DFT results

Task: estimate the r²SCAN result for La3CoGa5 in #189.
Answer: Bader partial charge averaged over La sites 1.29 e, Bader partial charge averaged over Co sites -0.65 e and Bader partial charge averaged over Ga sites -0.65 e

Task: estimate the r²SCAN result for Zr5Co4Pt in #123.
Answer: Bader partial charge averaged over Zr sites 1.41 e, Bader partial charge averaged over Co sites -1.32 e and Bader partial charge averaged over Pt sites -1.76 e

Task: estimate the r2SCAN+rVV10 result for Ba2OBr2 in #72.
Answer: Bader partial charge averaged over Ba sites 1.52 e, Bader partial charge averaged over O sites -1.42 e and Bader partial charge averaged over Br sites -0.82 e

Task: estimate the r²SCAN result for Ba3P3N7 in #13.
Answer: Bader partial charge averaged over Ba sites 1.49 e, Bader partial charge averaged over P sites 3.55 e and Bader partial charge averaged over N sites -2.16 e